Computed values

RPBE run on TaTiN2 [P-6] (remark: doubtful: it includes the strain energy of another functional's geometry) finished: heat of formation = -1.15 eV per atom
r2SCAN run on MoCrSe6 [Pm], at a pressure of 4.5 GPa finished: electronic DOS in a window of about ±0.2 eV centered on the Fermi energy = 0.295 states/eV per atom
SevenNet-l3i5 (machine-learned potential) run on AlInN2 [R-3m] finished: average volume per atom = 10.8 Å^3/atom
r2SCAN run on AlTaO4 (aluminum tantalate) [P-4m2] (remark: doubtful) finished: direction-averaged hole mass mh (harmonic mean) = 1.035 m_0
LDA run on Cd2Zn2S3Te [Pmmm] finished: electronic DOS in a window of about ±0.2 eV centered on the Fermi energy = 0.168 states/eV per atom
PBEsol run on KInS2 [R-3m], +1.5% biaxial strain in the (0001) plane (remark: without LO-TO splitting) finished: highest-frequency Γ mode without LO–TO splitting = 272 1/cm
PBE run on LiAg3O2 [Ibam], strained +2.25% in shear between [010] and [001] finished: electron effective mass = 1.40 m_0
PBE run on AlN (aluminum nitride), sheet, uniaxial strain εxx = -1.6%, x ∥ shortest lattice vector finished: elastic strain energy = 3.913 meV atom⁻¹, 2D uniaxial stress σ (positive in tension) = -1.857 N/m
PBEsol run on Ba3HfZrO7 [I4mm] finished: heat of formation = -3.31 eV per atom
LDA (VWN) run on IrMnCoSi [F-43m] (remark: doubtful) finished: electronic DOS in a window of about ±0.2 eV centered on the Fermi energy = 0.332 states/eV per atom, spin polarization P close to the Fermi level = 52.11 %
r2SCAN run on NbMo3Si3Ge [Pm] finished: electronic DOS in a window of about ±0.2 eV centered on the Fermi energy = 0.444 states/eV per atom
revPBE+SOC run on rock-salt silver(I) fluoride [Fm-3m] (remark: doubtful) finished: electronic DOS in a window of about ±0.2 eV centered on the Fermi energy = 0.173 states/eV per atom